Calculated properties

Fr$_3$Cu$_3$Sb$_2$ [No. 166] | DFT-PBEsol | electron effective mass: 0.31 electron masses
lanthanum yttriate (LaYO$_3$) [No. 12] | DFT-r2SCAN (remark: doubtful) | electron effective mass: 1.16 electron masses
RhTeCl [No. 12], freestanding sheet, 2 layers | r2SCAN+rVV10 | electron effective mass: 0.44 electron masses
LaFAt$_2$ [No. 160] | r2SCAN+D3(BJ) | electron effective mass: 1.14 electron masses
ordered AlP$_{0.4}$As$_{0.6}$ [No. 44] | mBEEF (remark: doubtful) | electron effective mass: 0.34 electron masses
CdAlSbSe [No. 160] | mBEEF | electron effective mass: 0.13 electron masses
ScAgF4 [P21/c] | DFT-PBEsol | electron effective mass: 0.63 electron masses
BaSrCa2Sn2 [Pmn21] | DFT-PBEsol (remark: doubtful: the gap is so narrow that the bands may be inverted) | electron effective mass: 0.16 electron masses
ordered Sb$_2$SSe$_{0.5}$Te$_{1.5}$ [No. 8], freestanding sheet, 2 layers | mTASK | electron effective mass: 0.27 electron masses
Cs4Li4Se3S [Cm] | DFT-r2SCAN | electron effective mass: 0.36 electron masses
ThPbBr$_6$ [No. 163] | r2SCAN+rVV10 | electron effective mass: 1.25 electron masses
ordered Ba$_{1.5}$Sr$_{0.5}$SnO$_4$ [No. 38] | r2SCAN-L | electron effective mass: 0.39 electron masses